Simulation summary

1. Pd2AuSn (space group Fm-3m): DFT (r2SCAN) electronic DOS in a window of about ±0.2 eV centered on the Fermi energy 0.365 states/eV per atom, mean Fermi velocity ⟨v_F⟩ 10.02 10⁵ m/s